Computed values

Compound, Space group, Case, Functional, Computed energy gap [eV]
In₃SbTe₂, P3̄m1, -, SCAN, 0.00
TaNb2P3, I41md, -, HSE, 0.00
K₂HgBr₂Cl₂, C2/m, -, HSE, 3.28
MoN2, P-6m2, +0.75% biaxial strain in the (0001) plane, TASK, 1.02